First-principles data

Within PBEsol + dilute-defect thermodynamics with r2SCAN vibrations, Nb vacancy in Al3Nb (I4/mmm) (D022 structure) (remark: the same calculation in r2SCAN missed its lab check on diffusion in compounds) is found to have a log10 of the equilibrium defect concentration per lattice site at 400 °C in the stoichiometric crystal of -12.4, a log₁₀ of the thermal-equilibrium defect concentration per lattice site at 400 °C for an 0.2 at.% Al excess of -2.6 and a log₁₀ of the thermal-equilibrium defect concentration per lattice site at 400 °C for an 0.2 at.% Nb excess of -19.8.
Within PBEsol + dilute-defect thermodynamics with r2SCAN vibrations, antisite rhenium on the aluminum sublattice in Al6Re (Cmcm) (8-fold Wyckoff position with ..m symmetry) (remark: not checked against measurements) is found to have a log10 of the equilibrium defect concentration per lattice site at 400 °C in the stoichiometric crystal of -19.8, a log₁₀ of the thermal-equilibrium defect concentration per lattice site at 400 °C for an 0.2 at.% Al excess of -27.8 and a log₁₀ of the thermal-equilibrium defect concentration per lattice site at 400 °C for an 0.2 at.% Re excess of -10.8.
Interstitial aluminum in Al3Ni5 (Cmmm) (Al forming a dumbbell with a host Ni atom on the latter's site, oriented near ⟨100⟩, b axis longer than a) was studied in PBEsol + dilute-defect thermodynamics with r2SCAN vibrations (remark: not checked against measurements), where its log10 of the equilibrium defect concentration per lattice site at 400 °C in the stoichiometric crystal equals -30.1, its log₁₀ of the thermal-equilibrium defect concentration per lattice site at 400 °C for an 0.2 at.% Al excess equals -29.3 and its log₁₀ of the thermal-equilibrium defect concentration per lattice site at 400 °C for an 0.2 at.% Ni excess equals -30.9.
Si on Mo's site in Mo5Si3 (I4/mcm) (site of multiplicity 4 and symmetry -42m) was studied in RPBE + dilute-defect thermodynamics with r2SCAN vibrations (remark: not checked against measurements), where its log10 of the equilibrium defect concentration per lattice site at 400 °C in the stoichiometric crystal equals -9.1, its log₁₀ of the thermal-equilibrium defect concentration per lattice site at 400 °C for an 0.2 at.% Mo excess equals -14.4 and its log₁₀ of the thermal-equilibrium defect concentration per lattice site at 400 °C for an 0.2 at.% Si excess equals -2.7.
Within r2SCAN + dilute-defect thermodynamics with r2SCAN vibrations, Al vacancy in CuAl2 (I4/mcm) (remark: this method missed its lab check on diffusion in compounds) is found to have a log10 of the equilibrium defect concentration per lattice site at 400 °C in the stoichiometric crystal of -8.5, a log₁₀ of the thermal-equilibrium defect concentration per lattice site at 400 °C for an 0.2 at.% Al excess of -9.2 and a log₁₀ of the thermal-equilibrium defect concentration per lattice site at 400 °C for an 0.2 at.% Cu excess of -7.9.
Interstitial nickel in Ni3Si (Pm-3m) (nickel split-interstitial pair centered on an nickel lattice site, approx. ⟨100⟩-oriented) was studied in PBEsol + dilute-defect thermodynamics with r2SCAN vibrations (remark: not checked against measurements; uses lower magnetic states in which it wasn't relaxed), where its log10 of the equilibrium defect concentration per lattice site at 400 °C in the stoichiometric crystal equals -23.4, its log₁₀ of the thermal-equilibrium defect concentration per lattice site at 400 °C for an 0.2 at.% Ni excess equals -22.0 and its log₁₀ of the thermal-equilibrium defect concentration per lattice site at 400 °C for an 0.2 at.% Si excess equals -24.9.
Interstitial nickel in Ni2Si (Pnma) (nickel split-interstitial pair centered on an nickel lattice site, approx. ⟨010⟩-oriented) was studied in r2SCAN + dilute-defect thermodynamics with r2SCAN vibrations (remark: not checked against measurements), where its log10 of the equilibrium defect concentration per lattice site at 400 °C in the stoichiometric crystal equals -22.0, its log₁₀ of the thermal-equilibrium defect concentration per lattice site at 400 °C for an 0.2 at.% Ni excess equals -20.5 and its log₁₀ of the thermal-equilibrium defect concentration per lattice site at 400 °C for an 0.2 at.% Si excess equals -26.3.
A zirconium monovacancy in Al3Zr (Pm-3m) was studied in r2SCAN + dilute-defect thermodynamics with r2SCAN vibrations (remark: this method missed its lab check on diffusion in compounds), where its log10 of the equilibrium defect concentration per lattice site at 400 °C in the stoichiometric crystal equals -5.7, its log₁₀ of the thermal-equilibrium defect concentration per lattice site at 400 °C for an 0.2 at.% Al excess equals -2.6 and its log₁₀ of the thermal-equilibrium defect concentration per lattice site at 400 °C for an 0.2 at.% Zr excess equals -8.9.
Within r2SCAN + dilute-defect thermodynamics with r2SCAN vibrations, a ruthenium monovacancy in RuSi (Pm-3m) (remark: this method missed its lab check on diffusion in compounds) is found to have a log10 of the equilibrium defect concentration per lattice site at 400 °C in the stoichiometric crystal of -2.8, a log₁₀ of the thermal-equilibrium defect concentration per lattice site at 400 °C for an 0.2 at.% Ru excess of -3.2 and a log₁₀ of the thermal-equilibrium defect concentration per lattice site at 400 °C for an 0.2 at.% Si excess of -2.3.
Within PBEsol + dilute-defect thermodynamics with r2SCAN vibrations, a molybdenum monovacancy in Al8Mo3 (C2/m) (2-fold Wyckoff position with site symmetry 2/m, cell angle β = 101°) (remark: the same calculation in r2SCAN missed its lab check on diffusion in compounds) is found to have a log10 of the equilibrium defect concentration per lattice site at 400 °C in the stoichiometric crystal of -12.1, a log₁₀ of the thermal-equilibrium defect concentration per lattice site at 400 °C for an 0.2 at.% Al excess of -5.0 and a log₁₀ of the thermal-equilibrium defect concentration per lattice site at 400 °C for an 0.2 at.% Mo excess of -18.9.
Within RPBE + dilute-defect thermodynamics with r2SCAN vibrations, a hafnium monovacancy in Hf2Si (I4/mcm) (remark: the same calculation in r2SCAN missed its lab check on diffusion in compounds) is found to have a log10 of the equilibrium defect concentration per lattice site at 400 °C in the stoichiometric crystal of -25.7, a log₁₀ of the thermal-equilibrium defect concentration per lattice site at 400 °C for an 0.2 at.% Hf excess of -33.0 and a log₁₀ of the thermal-equilibrium defect concentration per lattice site at 400 °C for an 0.2 at.% Si excess of -20.8.
Within PBEsol + dilute-defect thermodynamics with r2SCAN vibrations, antisite palladium on the aluminum sublattice in Al3Pd2 (P-3m1) (crystallographic orbit of multiplicity 2, site-symmetry group 3m.) (remark: not checked against measurements) is found to have a log10 of the equilibrium defect concentration per lattice site at 400 °C in the stoichiometric crystal of -16.1, a log₁₀ of the thermal-equilibrium defect concentration per lattice site at 400 °C for an 0.2 at.% Al excess of -17.1 and a log₁₀ of the thermal-equilibrium defect concentration per lattice site at 400 °C for an 0.2 at.% Pd excess of -15.2.